Simulation summary

the reaction IrF6(g) + e⁻ → IrF5(g) + F⁻(g) was studied in ωB97M-V//ωB97X-D3(BJ) (remark: not checked against measurements; includes a large, rough spin-orbit shift), where its 0 K thermochemical threshold energy equals -0.48 eV.